Calculated properties

Q: What does r²SCAN give for the (041) surface plane of ScSi3 (No. 63)?
A: The E_surf is 1.1 J/m^2.

Q: What does r²SCAN give for the (11-23) surface plane of InMo6S8 (No. 148)?
A: The E_surf is 0.5 J/m^2.

Task: estimate the r2SCAN+rVV10 result for the (010) surface plane of In2TeSe2 (No. 9).
Answer: E_surf 0.5 J/m^2

Q: What does r2SCAN+rVV10 give for the (110) surface of Sc3AlO (Pm-3m)?
A: The E_surf is 1.8 J/m^2.

Q: What does r²SCAN give for the (221) surface plane of Ca5Ga6O14 (No. 36)?
A: The E_surf is 1.2 J/m^2.

Q: What does r2SCAN+rVV10 give for the (112) surface plane of Hg4In5Se (No. 166)?
A: The E_surf is 0.5 J/m^2.

Q: What does r2SCAN+rVV10 give for the (101) surface of CsAgSn3 (I4mm)?
A: The E_surf is 0.6 J/m^2.

Q: What does r²SCAN give for the (21-30) surface plane of PrNiZn (No. 189) (spin polarisation off)?
A: The E_surf is 1.2 J/m^2.

Task: estimate the r²SCAN result for the (001) surface plane of copper germanium telluride (Cu2GeTe3) (No. 9).
Answer: E_surf 0.3 J/m^2

Q: What does r²SCAN give for the (0001) surface plane of Ba9Sc2Si6O24 (No. 148) (remark: may be polar)?
A: The E_surf is 0.8 J/m^2.

Q: What does r²SCAN give for the (012) surface plane of In2WO6 (No. 19)?
A: The E_surf is 1.2 J/m^2.

Q: What does r²SCAN give for the (30-31) surface of Ru7B3 (P63mc)?
A: The E_surf is 2.9 J/m^2.

Task: estimate the r²SCAN result for the (111) surface plane of zinc orthoarsenite (Zn3As2O6) (No. 55).
Answer: E_surf 0.7 J/m^2

Q: What does r²SCAN give for the (110) surface plane of Na2UTiO6 (No. 14)?
A: The E_surf is 0.8 J/m^2.

Task: estimate the r2SCAN+rVV10 result for the (20-21) surface plane of NiAs-type zirconium monotelluride.
Answer: E_surf 1.1 J/m^2

Q: What does r²SCAN give for the (111) surface plane of Y3Pd2Au3 (No. 123)?
A: The E_surf is 1.1 J/m^2.